When the initial uptake of Mo(CO)6 with no inhibitor on Si(100)-(2×1), with one OH and one H on each dimer, and every OH on the same side of the row versus amorphous SiO2 with 4.1 OH per nm² (precursor pressure at the surface 10 Pa) is calculated with transition-state theory on optB88-vdW//r2SCAN+rVV10 (no better than guessing on published processes) (remark: r2SCAN+rVV10 missed its lab check on sticking probabilities; first steps on ideal surfaces, not a film's selectivity; one patch of a glass that a learned potential made; the slab has a lower form; this approach missed its lab check on selectivity), the log10 of the uptake rate on hydroxylated Si over that on SiO2 (150 °C) is -6.2, the log10 of the uptake rate on hydroxylated Si over that on SiO2 (250 °C) is -5.0 and the log10 of the uptake rate on hydroxylated Si over that on SiO2 (350 °C) is -4.2.

We ran harmonic transition-state theory on RPBE//rev-vdW-DF2 on *Al(C₂H₅)₃I + *TaI₄ → *Al(C₂H₅)₂I + *Ta(C₂H₅)I₄ on Al-terminated Al₃Ta(110) and found that its log10 of the forward rate constant in s⁻¹ (200 °C, per site at unit coverages) is -9.0, its log10 of the forward rate constant in s⁻¹ (300 °C, per site at unit coverages) is -5.4, its log10 of the forward rate constant in s⁻¹ (400 °C, per site at unit coverages) is -2.9 and its log10 of the backward rate constant in s⁻¹ (300 °C, per site at unit coverages) is 3.5.

We ran DLPNO-CCSD(T)/CBS//B3LYP-D4 plus ωB97M-V/SMD solvation with no outer waters on the reaction [WO₂(OH)₂(H₂O)₂] + C₂H₄O₂ ⇌ [WO₂(C₂H₄O₂)(OH)₂(H₂O)] + H₂O in aqueous solution (ligand, in any protonation state: acetate) (remark: not checked against measurements, and ωB97M-V/SMD's mean absolute error on binding constants is 8.1 log units) and found that its log10 of the equilibrium constant at 25 °C is -1.3.

We ran transition-state theory on rev-vdW-DF2//r2SCAN+rVV10 on the reaction O-[C4H12NSi]* + MoCl5 → O-MoCl4* + [C4H12NSi]Cl at a full inhibitor layer of bis(dimethylamino)dimethylsilane (bound by SiMe2(NMe2)2 + H* → SiC4H12N* + C2H7N; 1.8 per nm²), less one molecule per cell, on amorphous Al2O3 with 7.2 OH per nm² (1.11 nm² cell, gas at 10 Pa) (remark: not checked against measurements; an unconfirmed saddle; one patch of a glass that a learned potential made; other bonds change too; the slab has a lower form; with estimated vibrations) and found that its log10 of the net rate per site in s⁻¹, ignoring competing reactions (250 °C) is 4.1, its log10 of the net rate per site in s⁻¹, ignoring competing reactions (400 °C) is 3.9 and its log10 of the net rate per site in s⁻¹, ignoring competing reactions (550 °C) is 3.4.